Within r2SCAN+rVV10, monoclinic potassium thallium lead selenide (KTlPbSe2) (C2/m, #12) is found to have a VBM-referenced center of mass of the occupied Pb 6s partial DOS of -7.69 eV, a Pb 6p orbital occupancy per atom of 1.7, a Se 4p orbital occupancy per atom of 4.7 and a VBM-referenced center of mass of the occupied Se 4p partial DOS of -2.16 eV.

orthorhombic Zr-Mo compound Zr2Mo (Cmcm, #63) was studied in r2SCAN, where its mean Zr Bader volume equals 18.2 Å³ and its mean Mo Bader volume equals 24.7 Å³.